{"compound": "a-InGaZnO4", "system": "O atom (bonded to 1 In and 2 Ga; 2.80 Å from the defect) at an O vacancy (charge 0; the missing O was bonded to 2 Ga and 1 Zn; nearest metals Ga at 1.6 Å, Ga at 1.6 Å, Zn at 2.0 Å, Zn at 3.8 Å and In at 3.8 Å)", "method": "LAK on r2SCAN geometries", "remark": "such values missed their lab check; a learned potential made the glass", "¹⁷O NMR quadrupolar coupling parameter C_Q [MHz]": 5.93}